DFT results

## MgZnO2 (Pmc21), (010) surface
the study of adsorption in HSE06 (starting from r²SCAN's structures) results
remark: at this coverage
adsorption energy of H by HSE06: 0.40 eV